Simulation summary

Q: What does r²SCAN+rVV10 give for Ce2TeS2 (space group P-3m1, trigonal)?
A: The first-neighbor distance r(Ce–S) is 2.80 Å and the first-neighbor distance r(Ce–Te) is 3.39 Å.

Task: estimate the r²SCAN+rVV10 result for Y2Te2Se (space group Ibam, orthorhombic).
Answer: first-neighbor distance r(Y–Se) 2.82 Å and first-neighbor distance r(Y–Te) 3.03 Å

Task: estimate the DFT (r2SCAN) result for Y5Zn2Sn (space group I4/mcm).
Answer: first-neighbor distance r(Y–Zn) 3.01 Å and first-neighbor distance r(Y–Sn) 3.26 Å

Task: estimate the DFT (r2SCAN) result for CoPdGe4 (space group R-3m).
Answer: first-neighbor distance r(Co–Ge) 2.40 Å and first-neighbor distance r(Pd–Ge) 2.58 Å

Q: What does DFT (r2SCAN) give for BaCuP (space group P63/mmc, hexagonal)?
A: The first-neighbor distance r(Cu–P) is 2.41 Å, the first-neighbor distance r(Ba–Cu) is 3.34 Å and the first-neighbor distance r(Ba–P) is 3.34 Å.

Task: estimate the r²SCAN+rVV10 result for K2PuCl6 (space group P-1, triclinic).
Answer: first-neighbor distance r(Pu–Cl) 2.59 Å and first-neighbor distance r(K–Cl) 3.14 Å

Task: estimate the DFT (r2SCAN) result for MgAuGa (space group Pnma, orthorhombic).
Answer: first-neighbor distance r(Au–Ga) 2.58 Å and first-neighbor distance r(Mg–Au) 2.85 Å

Task: estimate the r²SCAN+rVV10 result for In5Te3 (space group Cmcm, orthorhombic).
Answer: first-neighbor distance r(In–Te) 3.04 Å

Task: estimate the DFT (r2SCAN) result for NaLiSnF6 (space group P-31c).
Answer: first-neighbor distance r(Sn–F) 1.98 Å, first-neighbor distance r(Li–F) 2.03 Å and first-neighbor distance r(Na–F) 2.32 Å

Q: What does DFT (r2SCAN) give for La3Mg3PtIn2 (space group P-62m, hexagonal)?
A: The first-neighbor distance r(Mg–Pt) is 2.96 Å, the first-neighbor distance r(La–Pt) is 3.01 Å and the first-neighbor distance r(Mg–In) is 3.05 Å.

Q: What does DFT (r2SCAN) give for ordered Rb0.25K0.75H (space group Pm-3m, cubic)?
A: The first-neighbor distance r(K–H) is 2.88 Å and the first-neighbor distance r(Rb–H) is 2.88 Å.

Q: What does r²SCAN+rVV10 give for CsAu2PSe4 (space group I222, orthorhombic)?
A: The first-neighbor distance r(P–Se) is 2.24 Å, the first-neighbor distance r(Au–Se) is 2.43 Å and the first-neighbor distance r(Cs–Se) is 3.67 Å.

Task: estimate the r²SCAN+rVV10 result for CsDy2Ag3Te5 (space group Cmcm, orthorhombic).
Answer: first-neighbor distance r(Ag–Te) 2.76 Å, first-neighbor distance r(Dy–Te) 3.06 Å and first-neighbor distance r(Cs–Te) 3.77 Å

Task: estimate the r²SCAN+rVV10 result for La6SiTe5 (space group C2/m, monoclinic).
Answer: first-neighbor distance r(La–Si) 3.02 Å and first-neighbor distance r(La–Te) 3.22 Å

Q: What does DFT (r2SCAN) give for Sc3Pd7Si4 (space group C2/m, monoclinic)?
A: The first-neighbor distance r(Pd–Si) is 2.37 Å and the first-neighbor distance r(Sc–Si) is 2.87 Å.

Task: estimate the DFT (r2SCAN) result for Cs2Al2O(OH)6 (space group Aea2, orthorhombic).
Answer: first-neighbor distance r(O–H) 0.96 Å, first-neighbor distance r(Al–O) 1.72 Å and first-neighbor distance r(Cs–O) 3.01 Å

Task: estimate the DFT (r2SCAN) result for La5Au2Sn (space group I4/mcm, tetragonal).
Answer: first-neighbor distance r(La–Au) 3.19 Å and first-neighbor distance r(La–Sn) 3.48 Å

Q: What does r²SCAN+rVV10 give for C11H10N4 (space group P-1, triclinic)?
A: The first-neighbor distance r(C–H) is 1.08 Å, the first-neighbor distance r(C–N) is 1.32 Å and the C–C nearest-neighbor distance is 1.38 Å.

Q: What does DFT (r2SCAN) give for CaRhSi3 (space group I4mm)?
A: The first-neighbor distance r(Rh–Si) is 2.36 Å and the first-neighbor distance r(Ca–Si) is 3.07 Å.

Q: What does DFT (r2SCAN) give for Mo2Ru6B (space group Fm-3m, cubic)?
A: The first-neighbor distance r(Ru–B) is 2.03 Å and the first-neighbor distance r(Mo–Ru) is 2.77 Å.

Task: estimate the DFT (r2SCAN) result for SrRh3C (space group Pm-3m, cubic).
Answer: first-neighbor distance r(Rh–C) 2.10 Å and first-neighbor distance r(Sr–Rh) 2.98 Å

Q: What does DFT (r2SCAN) give for Hf5TaC4 (space group C2/m, monoclinic)?
A: The first-neighbor distance r(Hf–C) is 2.22 Å and the first-neighbor distance r(Ta–C) is 2.26 Å.

Task: estimate the DFT (r2SCAN) result for TiNb2B4 (space group Immm, orthorhombic).
Answer: B–B nearest-neighbor distance 1.74 Å, first-neighbor distance r(Nb–B) 2.37 Å and first-neighbor distance r(Ti–B) 2.42 Å

Task: estimate the DFT (r2SCAN) result for Hf4As3P (space group P-3m1).
Answer: first-neighbor distance r(Hf–P) 2.57 Å and first-neighbor distance r(Hf–As) 2.64 Å

Task: estimate the r²SCAN+rVV10 result for Ga2PbAt6 (space group R3, rhombohedral).
Answer: Ga–Ga nearest-neighbor distance 2.40 Å, first-neighbor distance r(Ga–At) 2.71 Å and first-neighbor distance r(Pb–At) 3.33 Å

Q: What does r²SCAN+rVV10 give for SrYInCl6 (space group P-31c, trigonal)?
A: The first-neighbor distance r(Y–Cl) is 2.64 Å, the first-neighbor distance r(Sr–Cl) is 2.89 Å and the first-neighbor distance r(In–Cl) is 3.15 Å.

Q: What does DFT (r2SCAN) give for Li2Pr2Ge3 (space group Cmcm, orthorhombic)?
A: The Ge–Ge nearest-neighbor distance is 2.49 Å, the first-neighbor distance r(Li–Ge) is 2.60 Å, the first-neighbor distance r(Li–Pr) is 3.13 Å and the first-neighbor distance r(Pr–Ge) is 3.15 Å.

Task: estimate the r²SCAN+U result for Cr2SnV3(PO4)6 (space group P1, triclinic).
Answer: first-neighbor distance r(P–O) 1.50 Å, first-neighbor distance r(V–O) 1.92 Å, first-neighbor distance r(Sn–O) 1.97 Å and first-neighbor distance r(Cr–O) 2.06 Å

Task: estimate the DFT (r2SCAN) result for HgRh(SO4)2 (space group P-1, triclinic).
Answer: first-neighbor distance r(S–O) 1.44 Å, first-neighbor distance r(Rh–O) 2.02 Å and first-neighbor distance r(Hg–O) 2.67 Å

Q: What does DFT (r2SCAN) give for CsYP2O7 (space group P21/c, monoclinic)?
A: The first-neighbor distance r(P–O) is 1.51 Å, the first-neighbor distance r(Y–O) is 2.21 Å and the first-neighbor distance r(Cs–O) is 3.09 Å.

Task: estimate the DFT (r2SCAN) result for Fe3Ir (space group Pmmn, orthorhombic).
Answer: Fe–Fe nearest-neighbor distance 2.46 Å and first-neighbor distance r(Fe–Ir) 2.54 Å

Task: estimate the DFT (r2SCAN) result for Mo4Ir5Zn (space group P4/mmm).
Answer: first-neighbor distance r(Ir–Zn) 2.67 Å and first-neighbor distance r(Mo–Ir) 2.67 Å